DFT results

optB86b-vdW run on 2H-niobium diselenide finished: net magnetic moment = 0.00 μB/atom
DFT-r2SCAN run on W₂TeSeS₂ [Pmn2₁, no. 31] finished: net magnetic moment = 0.00 μB/atom
DFT-r2SCAN run on TlCuPSe₃ [P2₁/c, no. 14] finished: net magnetic moment = 0.00 μB/atom
DFT-r2SCAN run on TiPt [Cmcm, no. 63] finished: net magnetic moment = 0.00 μB/atom
r2SCAN+rVV10 run on selenium monosulfide [C2, no. 5] finished: net magnetic moment = 0.00 μB/atom
DFT-PBE run on Be₃MnN₄ [Pmn2₁, no. 31] finished: net magnetic moment = 0.12 μB/atom
DFT-r2SCAN run on Rb₂HgBeF₆ [Fm3̄m, no. 225] finished: net magnetic moment = 0.00 μB/atom
DFT-r2SCAN run on MnCuZn [P3̄m1, no. 164] finished: net magnetic moment = 1.31 μB/atom
r2SCAN+rVV10 run on PdAl2Cl8 [P21/c] finished: net magnetic moment = 0.00 μB/atom
r2SCAN+rVV10 run on K₄AgI₂Cl [R3̄m, no. 166] finished: net magnetic moment = 0.00 μB/atom
DFT-PBE run on HfSeS [R3m, no. 160] finished: net magnetic moment = 0.00 μB/atom
r2SCAN+rVV10 run on indium diiodide [Pnna, no. 52] finished: net magnetic moment = 0.00 μB/atom